DFT results

crystal & symmetry & system & method & remark & result \\
\hline
rutile SnO₂ & - & substitutional nitrogen on the oxygen site next to substitutional nitrogen on the oxygen site, charge 0, spin 1, about C2h symmetry, nucleus: Sn with 6 O at 2.06 to 2.07 Å, 3.79 Å from the atom with the most spin, mean of 4 alike & PBEsol on HSE06 geometries & - & Voronoi spin population of the atom 0.000 electrons \\
clean Al(111) surface after addition of 10.9 H/nm² & - & recoil ejection of AlH from the surface, kick along the outward surface normal applied to AlH as a unit, 3 Al-Al and 3 Al-H surface bonds, Al 1.58 Å beneath the topmost atom, 0.83 nm² supercell, T = 0 K & RPBE on r²SCAN geometries & the same calculation in r2SCAN missed its lab check on differences between elements' cohesive energies & energy to remove a neutral AlH fragment to infinity without any relaxation 4.02 eV \\
Ti & P6₃/mmc & interstitial sulfur atom, lowest-energy site, S coordinated by 6 Ti, relative to gas-phase S₂ & r²SCAN+rVV10 on rescaled r²SCAN geometries & not checked against measurements & solution energy without ZPE correction -2.83 eV; solution energy with zero-point vibrational energy (ZPVE) evaluated at the r2SCAN level -2.78 eV \\
baddeleyite (ZrO₂) & - & substitutional aluminum on the zirconium site next to substitutional nitrogen on the oxygen site, charge +3, at a 3-fold site of O, C1 symmetry, local vibrational mode: the 2nd highest of 2, an asymmetric O-N-O stretch & r2SCAN & - & mode kinetic energy fraction on the defect N 0.62; modal KE fraction (O neighbour, 1.36 Å from defect N) 0.27; modal KE fraction (O neighbour, 1.30 Å from defect N) 0.08 \\
Ru(dmbd)(CO)₃(ads) → Ru(CH₃C(CH)C(CH₂)CH₃)(CO)₃(ads) + H(ads) on Ru(101̄5) bearing 5.9 CO per square nanometre & - & 1.69 nm² cell, dmbd: 2,3-dimethylbutadiene & rev-vdW-DF2 & this method missed its lab check on clean surfaces' barriers; any barrier to entering the layer is left out & apparent activation barrier, referenced to the gas-phase reactant -3.64 eV \\
gas-phase ligand exchange CuI + CH₃CH(CH₃)OH → Cu(CH₃CH(CH₃)O) + HI & - & - & collision-limit rate theory on PBE0-D3(BJ)//ωB97X-D3(BJ) & the same calculation in ωB97M-V missed its lab check on rates; no saddle was found, and the real rate may be far lower; the pair may be trapped as a complex & upper bound on log10 k_HPL at 100 °C (k in cm³/molecule/s) -33.5; upper bound on log10 k_HPL at 200 °C (k in cm³/molecule/s) -28.6; upper bound on log10 k_HPL at 300 °C (k in cm³/molecule/s) -25.4; upper bound on log10 k_HPL at 400 °C (k in cm³/molecule/s) -23.1 \\
amorphous Al2O3 with 7.2 OH per nm² & - & O atom (bonded to C and Hf; O-C 1.41 Å, O-Hf 1.99 Å; one of 2 alike) of intact adsorbed Hf(OiPr)4, coverage 0.45 per nm² & PBEsol ΔSCF on r²SCAN+rVV10 geometries & not checked against measurements; one small patch, and a learned potential made the glass; the surface is metastable, as it has a lower form & core-level O 1s binding-energy shift (relative to O bonded to C and Hf in gaseous Hf(OiPr)4) -1.13 eV \\
cleavage of the Si-Si linkage in the Si cluster model SiH₃-SiH₃ by aqueous F⁻ & - & with 1 more explicit water and 1 M etchant, adduct-forming associative path & r²SCAN-D4/SMD//B3LYP-D4 & this method missed its lab check; no saddle was found, so a constrained structure stands in for it; with so few waters the separated reactants lie too high, so the etchant seems too reactive & G_rel of the 3rd TS (Si-O bond-forming step, T = 25 °C, zero at separated reactants) 52.3 kJ mol⁻¹ \\
the gas-phase dissociation Hf(NMe2)3(NSi2H6)⁺ (rearranged) → Hf(NMe2)2(NSi2H6)⁺ (rearranged) + NMe2 & - & - & ωB97M-V//ωB97X-D3(BJ) & not checked against measurements & E_diss at 0 K 2.02 eV \\
otherwise bare GaSb(110) & - & reaction H2(g) + Cl* → H* + HCl(g) (exchange with a surface group; the molecule's H atom bonds to the surface group's Cl atom, and the rest of the molecule stays on the surface) at a surface Ga atom, H on an adjacent Sb, 1.58 nm² surface cell & r²SCAN+rVV10 & - & ΔZPE‡ (transition state minus adsorbed state) -0.02 eV; ZPE contribution to the saddle-point energy relative to the separated reactants 0.05 eV; zero-point vibrational contribution to ΔE_ads in the pre-reaction state 0.07 eV; ΔE_ZPE of the overall reaction, from separated reactants to separated products 0.06 eV \\
amorphous In-Zn oxide (In:Zn = 2:1) & - & O atom (bonded to 2 In and 2 Zn; 3.08 Å from the defect) at an O vacancy holding two H (charge 0; as two H on metals; the missing O was bonded to 1 In and 2 Zn; nearest metals Zn at 2.0 Å, In at 2.1 Å, Zn at 2.3 Å, In at 3.4 Å and In at 3.4 Å) & r2SCAN & not checked against measurements; a learned potential made the glass; with the core hole its sign may differ & ΔE_B(O 1s, initial state) with respect to the pristine-film O average -0.24 eV; ΔE_B(O 1s, initial state) with respect to the same site in the defect-free cell -0.01 eV \\
bare α-quartz SiO2(0001), closed by siloxane bridges & - & band of the rock of CH3 bonded to N (the 2nd highest in wavenumber of 4 such; one mode per cell) at the reacting site after the step SiMe3(NMe2) → SiMe3* + NMe2*, 1.4 nm² cell & PBEsol & such values missed their lab check in r2SCAN+rVV10; the product may have lower forms & ν̃_harm 1113 cm⁻¹ \\
periodic bulk crystal of ScF₃ & Pm-3m & etch reaction ScF3(s) + 3 CH3SH(g) → Sc(SCH3)3(g) + 3 HF(g) & rev-vdW-DF2//r²SCAN+rVV10 & only r2SCAN+rVV10 has a lab check's verdict & energy of the overall reaction per atom removed 6.11 eV \\
fluorinated m-HfO₂(001) with 7.6 bridging F/nm² & - & surface Hf atom (bonded to 4 O and 2 F, and to C of the adsorbate; 1.1 Å below the adsorbate-free surface's top heavy atom) beside intact adsorbed SiMe3(NHSiMe3), surface concentration Γ = 0.95 nm⁻² & HSE06 ΔSCF on r²SCAN+rVV10 geometries & its lab check passed, but had no case like this; one of several forms of this termination; the surface is metastable, as it has a lower form; its calibration, in a metal, may not carry over; less sure, as electrons probably drifted into a level that the hole pulls down; less sure for a transition metal in a compound & BE(Hf 4f7/2) relative to E_vac of the surface prior to adsorption (single-line experimental calibration) 22.75 eV \\
(2×1)-reconstructed germanium (100) surface with one chlorine atom bonded to each dimer atom & - & one impact of a neutral 25 eV Ar atom, normal-incidence trajectory, lateral offset 0.90 Å from Cl (2.0 Å above top) and 0.65 Å from Ge (at top), T = 0 K & r²SCAN molecular dynamics & one trajectory, not a mean & max. Ar depth relative to the highest host atom (positive below, negative above) -1.05 angstrom; shortest distance reached between the projectile and any chlorine atom 1.71 angstrom; shortest distance reached between the projectile and any germanium atom 1.97 angstrom; maximum Ge recoil energy in the slab 3.00 eV; maximum Cl recoil energy in the slab 13.51 eV \\
gas-phase formation of Pt(SiCl₃)Cl(CO)₂ and SiCl₄ from PtCl₂(CO)₂ and Si₂Cl₆ by silylation & - & - & r²SCAN-D4//ωB97X-D3(BJ) & not checked against measurements & enthalpy of the singlet transition state relative to the separated reactants at 298 K 189.9 kJ mol⁻¹ \\